Simulation summary

According to rVV10, a freestanding sheet of CrGe$_{2}$F$_{6}$ (P-1) (1L) has a formation energy of -2.19 eV/atom.
At the r2SCAN-L level, IrLaSbO (P4/nmm) shows a density of states within about 0.2 eV of the Fermi level of 0.331 states/eV per atom.
According to AM05, the $\mathrm{Ca_{i}}$[0] defect in Pt$_{3}$CaP (I4mm) (vs. pure elements, 25 atoms/cell) (remark: doubtful: it includes the strain energy of another functional's geometry) has a formation energy of 2.18 eV.
At the DFT-HSE06 level, the (110) surface of V2In (I4/mmm) (4.5 Å film) shows a density of states within about 0.2 eV of the Fermi level of 0.725 states/eV per atom.
According to r2SCAN+D3(BJ), the $\mathrm{I_{i}}$[0] defect in Ra$_{2}$AsI (R-3m) (vs. pure elements, 28 atoms/cell) has a formation energy of -0.42 eV.
At the DFT-r2SCAN level, Zr substituting for Hf (site 2 of 3) in Hf5TiC2N4 (C2/m) (10% Zr) shows a lattice constant a of 16.54 Å, a lattice constant b of 3.194 Å, a lattice constant c of 5.552 Å, a mean distance from the doped site to its 6 nearest neighbours of 2.299 Å and a change in volume per atom of 0.402 %.
According to DFT-HSE06, Bi substituting for Sb in Mg8LaSb6 (R-3) (1 in 12) (remark: doubtful: it includes the strain energy of another functional's geometry) has a substitution energy of 0.42 eV.
According to DFT-PBEsol, RhNiCo$_{2}$W$_{2}$ (C2) has a density of states within about 0.4 eV of the Fermi level of 1.093 states/eV per atom.
At the DFT-PBEsol level, the $\mathrm{Ge_{Al}}$ defect (site 2 of 5) in Al$_{7}$Co (P2/m) (7.14% Ge substitution) shows a density of states within about 0.4 eV of the Fermi level of 0.444 states/eV per atom.
According to DFT-HSE06, a (110)-oriented Ir$_{5}$TiSc$_{4}$ surface (P4/mmm) (film 8.7 angstroms in thickness) has a density of states within about 0.2 eV of the Fermi level of 0.490 states/eV per atom.
At the DFT-PBEsol level, the $\mathrm{Ag_{Pd}}$ defect in PdTi$_{3}$ (Pm-3n) (on 1 of 8 sublattice sites) shows a substitution energy of 1.34 eV.
At the PET-MAD-S 1.6 (machine-learned potential) level, AlTlPo$_{2}$ (I4/mcm) shows a shear modulus (Hill average) of 11.29 GPa, a Young's modulus (Hill average) of 29.10 GPa, an elastic constant C11 of 30.06 GPa, an elastic constant C12 of 16.30 GPa, an elastic constant C13 of 16.23 GPa and an elastic constant C33 of 56.88 GPa.